Simulation summary

surface decomposition of SiI3N(CH3)2* to SiI2N(CH3)2* + I* on the Si termination of TiSi2(111) in the C54 phase by RPBE//rev-vdW-DF2 => energy of the transition state relative to the gas-phase reactant 0.87 eV
clean tungsten (110) surface, reaction AlMe2(OiPr) → AlMe(OiPr)* + Me* (AlMe2(OiPr) = isopropoxodimethylaluminium) at a full inhibitor layer of (dimethylamino)trimethylsilane (bound by SiMe3(NMe2) → SiC5H14N* + ½ H2; 2.0 per nm²), 1.48 nm² supercell by rev-vdW-DF2//r2SCAN+rVV10 (remark: not checked against measurements; from a constrained structure, not a true saddle; the top may be a constrained point on the way into the layer) => transition-state energy (relative to the separated reactants) 0.21 eV, shift of the transition-state energy by the inhibitor (inhibited less uninhibited surface, each at its best site) 2.76 eV
conversion of adsorbed CHC and adsorbed oxygen into adsorbed C2 and adsorbed OH on Ru(10-15) by r2SCAN+rVV10//rev-vdW-DF2 (remark: the same calculation in rev-vdW-DF2 missed its lab check; a lower path, on which other bonds change too, may exist) => activation barrier from the separately adsorbed reactants 2.18 eV
free-standing Hf0.5Zr0.5O2 slab (parent phase: polar orthorhombic Pca21, orientation: (010), cation layers: 5), adsorbate-free, polar along c, Hf and Zr ordered in alternate layers by r2SCAN+rVV10 (remark: not checked against measurements) => mean bond length of O bound to 2 cations (at the face with the lower vacuum level) 1.98 Å, mean Bader charge of O bound to 2 cations (at the face with the lower vacuum level) -1.23 e, mean bond length of O bound to 4 cations (at the face with the lower vacuum level) 2.22 Å, mean Bader charge of O bound to 4 cations (at the face with the lower vacuum level) -1.37 e